the gas-phase dissociative electron attachment e⁻ + AsMe2(NHtBu) → AsMe(NHtBu) + CH3⁻ by ωB97M-V//ωB97X-D3(BJ) (remark: not checked against measurements) → thermochemical threshold at 0 K 2.56 eV
amorphous gallium-zinc oxide (1:5 Ga:Zn), O atom (neighbours Ga at 1.83 Å (which has 4 O), Zn at 1.94 Å (4 O), Zn at 1.98 Å (5 O)), sample 5, generated by quenching, no defect introduced, smeared by 1 eV, energy axis anchored to the peak position measured for ZnO by r2SCAN with a full core hole (remark: not checked against measurements; a learned potential made the glass) → O K-edge absorption cross section at the 1st of 3 peaks 1.06 Mb, cross section at the 2nd of 3 maxima in the O K-edge NEXAFS 0.44 Mb, peak absorption cross section σ_peak at the oxygen K edge (3rd peak out of 3) 0.40 Mb